1. OH-terminated m-ZrO2(-111) (4.5 bridging OH nm⁻²), surface Zr atom (bonded to 6 O, and to O of the adsorbate; 1.5 Å below the adsorbate-free surface's top heavy atom) beside intact adsorbed acetic acid, adsorbate coverage of 0.75 per nm²: PBEsol ΔSCF on r²SCAN+rVV10 geometries (remark: its lab check passed, but had no case like this; its calibration, in a metal, may not carry over; at best metastable, as a reacted form is lower; a bond of the surface opens; less sure for a transition metal in a compound) Zr 3d5/2 XPS peak position on a binding-energy scale zeroed at the adsorbate-free surface's vacuum level and calibrated with one measured line 185.89 eV